Simulation summary

Task: estimate the GFN1-xTB (tight binding) result for fluorite-type CoSi2 (Fm-3m) (-1% biaxial strain in the (001) plane) (remark: without LO-TO splitting).
Answer: highest-frequency Γ mode without LO–TO splitting 345 cm^-1

Task: estimate the PET-OMAD-S (machine-learned potential) result for SrCaF4 (R-3m) (-1.5% biaxial strain in the (0001) plane) (remark: without LO-TO splitting).
Answer: highest-frequency Γ mode without LO–TO splitting 313 cm^-1